Computed values

PBEsol gives perovskite SrZrO3 with 2 Hf for Zr in 8 formula units (one quasi-random cell, stress-free) (remark: not checked against measurements) an energy relative to 0.75 perovskite SrZrO3 + 0.25 perovskite SrHfO3 of 0.5 meV per formula unit.